| Crystal | Space group | Functional | Result |
|---|---|---|---|
| AgPtRh2Ba6 | R3, No. 146 | r²SCAN | worst-axis ρ0λ 42.2 ×10⁻¹⁶ Ω m² |
| Rb3HoSc2Te6 | C2/m | r2SCAN+rVV10 | Sc–Te nearest-neighbor distance 2.97 Å; Ho–Te nearest-neighbor distance 3.06 Å; Rb–Te nearest-neighbor distance 3.55 Å |
| CdTl2P2O7 | C2/c, No. 15 | r²SCAN | calculated band gap Eg 4.53 eV |
| Sn6Te5S | C2/m, No. 12 | r2SCAN+rVV10 | calculated band gap Eg 0.00 eV |
| CaHf(PO4)2 | P-3m1 | r²SCAN | r2SCAN-calculated gap in the absence of spin-orbit effects 4.62 eV |
| InCoMn2C | P4/mmm, No. 123 | r²SCAN | B0 149 GPa |
| Zn2Ca5N | Pnma, No. 62 | r²SCAN | spin polarization at EF -12 % |
| NiCo5Ti4 | P4/mmm, No. 123 | r²SCAN | real part ε1 of the complex permittivity for 633 nm light 13; dielectric loss factor ε″ at 633 nm wavelength 23 |
| MnNi4Pt5 | Pmmm | r²SCAN | average QTAIM atomic volume of Mn 9.7 Å3; average QTAIM atomic volume of Ni 10.0 Å3; average QTAIM atomic volume of Pt 17.0 Å3 |
| Bi2CuHf6 | P-62m, No. 189 | r²SCAN | enthalpy of formation -0.22 eV atom⁻¹ |
| CsAlF4 | P-62m | r²SCAN | energy separation between the two highest valence bands 0.00 eV |
| AuPt3La2Ge4 | P-4m2, No. 115 | r²SCAN | real part ε1 of the complex permittivity for 633 nm light 0.36; dielectric loss factor ε″ at 633 nm wavelength 14 |